Cs4Rb2BiSb in No. 187 / r2SCAN / r2SCAN gap without the coupling: 0.34 eV
Na4CoIr3S8 in No. 166 / r2SCAN / r2SCAN gap without the coupling: 0.78 eV
Au2O2(SO4) in Pc / r2SCAN / r2SCAN gap without the coupling: 1.32 eV
C20H20N4O6S2 in No. 2 / r2SCAN / r2SCAN gap without the coupling: 3.11 eV